{"compound": "Ca3SeS2", "space_group": "I4/mmm, no. 139", "method": "HSEsol", "calculated E_g [eV]": 3.0}
{"compound": "CdBa2Si2O7", "space_group": "P-421m, no. 113", "method": "r²SCAN", "E_form [eV atom⁻¹]": -2.9}
{"compound": "SrBe2N2", "space_group": "P4/mbm", "method": "r²SCAN", "magnetization M [μB per atom]": 0.0}
{"compound": "KBiTi2O6", "space_group": "Pmm2", "method": "r²SCAN+U", "V/N [Å³ per atom]": 13}
{"compound": "ZnPr2O4", "space_group": "C2/m, no. 12", "method": "r²SCAN", "V/N [Å³ per atom]": 16}
{"compound": "SnCu2Cs2S4", "space_group": "C222, no. 21", "method": "HSEsol", "magnetization M [μB per atom]": 0.0}
{"compound": "Ga2Mg4Y2Si", "space_group": "Amm2, no. 38", "method": "r²SCAN", "magnetization M [μB per atom]": 0.0}
{"compound": "BiTlO2", "space_group": "P21/m, no. 11", "method": "r²SCAN", "ρ_calc [g/cm^3]": 8.68, "decomposition energy ΔE_d (compound minus competing phases) [meV per atom]": -20, "cohesive energy of the solid [eV atom⁻¹]": 3.58}